LaFeO₃ (lanthanum ferrite) (Imma)
functional: DFT (PBE)
magnetization M: 0.62 μ_B/atom
measured: LaFeO3 (orthorhombic perovskite, Pnma): saturation moment per atom = 0.0088 μB (single crystal, in a saturating field, weak ferromagnetic moment of canted antiferromagnet, bulk)

Co₂PtNi₂ intermetallic (R3m)
functional: DFT (PBEsol)
magnetization M: 0.97 μ_B/atom

potassium manganese telluride K₆MnTe₄ (P6₃mc), in the ferromagnetic phase
functional: HSEsol
magnetization M: 0.45 μ_B/atom

praseodymium nickel titanium oxide Pr₂NiTiO₆ (Fm-3m), at 12 GPa
functional: DFT (PBEsol)
remark: doubtful
magnetization M: 0.44 μ_B/atom

magnesium cadmium iron oxide Mg₂CdFeO₄ (P4/mmm), at 7.5 GPa
functional: DFT (PBEsol)
magnetization M: 0.37 μ_B/atom

Co₂FeAl intermetallic (Cmmm)
functional: DFT (PBEsol)
magnetization M: 1.22 μ_B/atom
measured: Co2FeAl (Fm-3m): saturation moment per atom = 1.32 μB (low temperature compared to Tc, SQUID magnetometry)

CoIn₃Cu₂ intermetallic (P4mm), at 1.5 GPa
functional: DFT (LDA)
magnetization M: 0.01 μ_B/atom

Ta₂Mo₂Co₁₁Ni intermetallic (Amm2), (001) biaxial strain, ε = -1.5%
functional: DFT (PBEsol)
magnetization M: 0.13 μ_B/atom

niobium titanium oxide NbTiO₄ (P4/mmm), +1.6% axial strain in the [001] direction
functional: LAK
magnetization M: 0.17 μ_B/atom

molybdenum aluminum selenide Mo₄AlSe₈ (F-43m)
functional: DFT (PBEsol)
magnetization M: 0.06 μ_B/atom

MnS₂ (manganese disulfide) (Pa-3)
functional: RPBE
magnetization M: 0.34 μ_B/atom

Fe₄AsPCl₂ (P4mm), (001) biaxial strain, ε = +3%
functional: PBE+D3(BJ)
magnetization M: 1.14 μ_B/atom

Li3Co3RuO8 (R-3m)
functional: DFT (r2SCAN)
magnetization M: 0.13 μ_B/atom

manganese cobalt nickel phosphide Mn₂CoNiP₂ (P2₁/m), +4.5% [001]/[010] shear strain
functional: vdW-DF-cx
magnetization M: 0.83 μ_B/atom

SrCaRh3O8 (R3m)
functional: DFT (r2SCAN)
magnetization M: 0.07 μ_B/atom

CoCu₃ intermetallic (P-6m2)
functional: optB88-vdW
magnetization M: 0.36 μ_B/atom

Co₂PtNi intermetallic (Cmmm), same cell size and shape as Co₂PtPd
functional: DFT (LDA)
magnetization M: 1.15 μ_B/atom

Fe₂PtNi₅ intermetallic (P4/mmm)
functional: revPBE
magnetization M: 1.19 μ_B/atom

Co₆Ir intermetallic (P-3m1)
functional: DFT (LDA)
magnetization M: 1.29 μ_B/atom

CrFePtPd intermetallic (Pmm2), +2.25% [001]/[010] shear strain
functional: DFT (PBEsol)
magnetization M: 0.00 μ_B/atom

B2 PdMn (Pm-3m)
functional: DFT (r2SCAN)
magnetization M: 0.00 μ_B/atom

LiNi2Sn (Fm-3m), on the lattice of MnNi2Sn
functional: TPSS
magnetization M: 0.00 μ_B/atom

V₃RhSi₂Ge (Pnma)
functional: DFT (PBE)
magnetization M: 0.00 μ_B/atom

Cr3Fe2PdO8 (C2/m)
functional: PBE+U
magnetization M: 1.14 μ_B/atom